{"formula": "In4AuAgCa6", "sg": "No. 139", "xc": "PET-OMat-S (machine-learned potential)", "remark": "doubtful: it relaxed to a cell whose proportions differ from the given one's by over 8%", "softest optical mode frequency at q = 0 (negative if unstable) [cm-1]": 39.74}
{"formula": "SnHf2S6", "sg": "No. 164", "xc": "HSE06+D3", "mean atomic volume [Å³ per atom]": 22.9}